{"compound": "InGaZnO4 (amorphous, quench rate = 270 K/ps)", "system": "O atom (neighbours Ga at 1.83 Å (which has 4 O), In at 2.10 Å (5 O), In at 2.30 Å (5 O)), no defects, quench #3", "method": "r²SCAN", "remark": "not checked against measurements; a learned potential made the glass", "O 1s XPS binding energy shift (initial-state approximation) referenced to the mean of all O sites in the defect-free film [eV]": -0.15}